[r2SCAN+U] Ba3CeNp2O9 (P-3m1): nearest neighbours (Np–O) = 2.22 Å, nearest neighbours (Ce–O) = 2.23 Å, nearest neighbours (Ba–O) = 3.12 Å